Calculated properties

CdGaMg (I-4m2, No. 119) by PBEsol => volume 22.8 Å³ per atom
ordered WSe0.25Te1.75 (Pm, No. 6) by PBE+D3(BJ) => energy of formation -0.11 eV per atom